transition-state theory on rev-vdW-DF2//r2SCAN+rVV10 run on amorphous Al2O3 with 7.2 OH per 100 Å² of surface, MoF6 adsorbed on a full inhibitor layer of butylphosphonic acid (bound by BuPO3H2 + OH* → PC4H10O3* + H2O; 5.4 per nm²), supercell area 1.11 nm², p_gas = 10 Pa (remark: not checked against measurements; one patch of a glass that a learned potential made; the reference layer relaxed to a lower form; the slab has a lower form; with estimated vibrations) finished: log10(θ) at adsorption-desorption equilibrium for the intact molecule, 400 °C, reactions ignored = -10.0
transition-state theory on optB88-vdW//r2SCAN+rVV10 run on amorphous SiO2 with 4.1 OH per 100 Å² of surface, reaction O-H* + Mo(MeCp)(CO)2(NO) → O-Mo(CO)2(NO)* + MeCpH (Mo(MeCp)(CO)2(NO) = dicarbonyl(methylcyclopentadienyl)(nitrosyl)molybdenum), supercell area 1.45 nm², p_gas = 10 Pa (remark: r2SCAN+rVV10 missed its lab check on sticking probabilities; one patch of a glass that a learned potential made; the slab has a lower form) finished: Arrhenius activation energy of the surface reaction starting from the adsorbed state at 250 °C = 1.81 eV, log k (base 10, k in s⁻¹) for the surface reaction from the adsorbed state at 250 °C = -3.2, log10 of the reverse rate constant in s⁻¹ at 250 °C = 2.9, log10 γ (γ = reaction probability per collision) at 250 °C = -9.9